Calculated properties

## α-quartz SiO2, interstitial Au atom, charge +2, spin 1/2, about C2 symmetry, nucleus: Au with 2 O at 2.04 Å, part of the defect and with the most spin
DD-PBE0 on HSE06 geometries results
remark: transition-metal guests' couplings missed their lab check; the orbital term is left out, and may be large
¹⁹⁷Au isotropic hyperfine coupling constant: 338 MHz
¹⁹⁷Au hyperfine anisotropy parameter (A∥ − a_iso)/2: 26.9 MHz

## c-Si, substitutional Au, charge +1, spin 1, about Cs symmetry, nucleus: Au with 4 Si at 2.44 to 2.47 Å, part of the defect and with the most spin
DD-PBE0 on HSE06 geometries results
remark: transition-metal guests' couplings missed their lab check; the ground state is unsure; the orbital term is left out, and may be large
¹⁹⁷Au isotropic hyperfine coupling constant: -30.1 MHz
¹⁹⁷Au hyperfine anisotropy parameter (A∥ − a_iso)/2: -7.94 MHz